{"compound": "amorphous HfO2 on amorphous Al2O3", "system": "O atom (bonded to 3 Al at 1.75 to 1.95 Å; 2.4 Å from the defect's centre; 4.5 Å into the amorphous Al2O3 from the other interface) at interstitial H (charge -1; 4.7 Å into the amorphous Al2O3 from the interface) in a stack", "method": "PBEsol ΔSCF on HSE06 geometries", "remark": "atoms' shifts narrowly missed their lab check; one small model of the interface", "O 1s binding energy shift with respect to the same atom without the defect [eV]": 0.15, "initial-state O 1s binding energy shift relative to the same atom in the defect-free structure [eV]": 0.13, "O 1s ΔBE, final-state part (with defect minus without, same atom) [eV]": 0.02}
{"compound": "adsorbate-free hexagonal La2O3(0001)", "system": "surface O atom (bonded to 3 La, and to Si of the adsorbate; 0.5 Å above the adsorbate-free surface's top heavy atom) beside reacted SiHMe3 (split into C3H9Si (on O) and H (on La)), 0.83 nm⁻² coverage", "method": "r2SCAN ΔSCF on r2SCAN+rVV10 geometries", "remark": "its lab check passed, but had no case like this; the substrate's O line converged slowly; other products may be lower; a little less sure, as it converged slowly", "O 1s binding energy shift relative to the substrate peak [eV]": 1.96, "final-state contribution to the O 1s core-level shift relative to the substrate peak [eV]": 0.82}
{"compound": "amorphous multicomponent oxide with In, Ga and Zn cations in a mole ratio of 2:1:1", "system": "O atom (of a hydroxyl; neighbours Ga at 2.12 Å (which has 5 O), In at 2.15 Å (5 O), In at 2.27 Å (6 O); H at 0.975 Å; 0.97 Å from the defect) at interstitial H (charge -1; as a hydroxyl; nearest metals In at 2.4 Å, Ga at 2.5 Å, In at 2.8 Å, In at 2.8 Å and In at 3.2 Å)", "method": "LAK ΔSCF on r2SCAN geometries", "remark": "a learned potential made the glass; it may ionize in a larger cell; metals trap two of the electrons, and in HSE06 such forms are almost never as stable as charge +1; includes a lasting rearrangement of the glass; without the cell's charged background, about 0.2 eV higher per unit of positive charge", "O 1s chemical shift in binding energy, referenced to the average of all O sites in the defect-free film [eV]": 1.62}
{"compound": "a-InZnO (In:Zn = 2:1)", "system": "O atom (neighbours In at 2.08 Å (which has 6 O), In at 2.08 Å (6 O), In at 2.15 Å (6 O); 3.44 Å from the defect) at an O vacancy holding one H (charge +1; as H on metal; the missing O was bonded to 3 In; nearest metals In at 2.0 Å, In at 2.3 Å, In at 3.4 Å, In at 3.6 Å and In at 3.8 Å)", "method": "HSE06 ΔSCF on r2SCAN geometries", "remark": "not checked against measurements; a learned potential made the glass; without the cell's charged background, about 0.2 eV higher per unit of positive charge", "O 1s chemical shift in binding energy, referenced to the average of all O sites in the defect-free film [eV]": -0.46}